## amorphous InGaZnO$_{4}$ with a low mass density of 5.24 g cm⁻³, Zn atom (bonded to 5 O at 1.91 to 2.42 Å), defect-free, quenched sample 2
LAK on r2SCAN geometries results
remark: such values missed their lab check; a learned potential made the glass
C_Q (e²qQ/h) of ⁶⁷Zn: -31.1 MHz